First-principles data

Rh$_2$LaP$_2$ (P4/nmm) / r2SCAN meta-GGA / formation energy -1.23 eV per atom
fergusonite NbTmO$_4$ / HSE06 hybrid DFT / formation energy -3.32 eV per atom
Hf(CN2)2 (Pbcn) / r2SCAN meta-GGA / formation energy -0.63 eV per atom
ordered In$_{0.25}$Ga$_{0.75}$Te (P6$_3$mc) / r2SCAN+rVV10 / formation energy -0.41 eV per atom
Li2MgH4 (Pbam) / r2SCAN+rVV10 / formation energy -0.37 eV per atom
Zr5AuIn2 (P4/mmm) / GGA-PBEsol / formation energy -0.36 eV per atom
OsMnGe (C2/m) / r2SCAN meta-GGA / formation energy -0.04 eV per atom
WCaN$_3$ (C2/m) / r2SCAN meta-GGA / formation energy -0.80 eV per atom
ordered MgTe$_{0.75}$S$_{0.25}$ (R3m) / r2SCAN+rVV10 / formation energy -1.13 eV per atom
Sc$_5$GeTe$_4$ (I4/m) / r2SCAN meta-GGA / formation energy -1.27 eV per atom
SnPt$_2$ (I4/mmm) / r2SCAN meta-GGA / formation energy -0.41 eV per atom
TiP-type HfP / r2SCAN meta-GGA / formation energy -1.44 eV per atom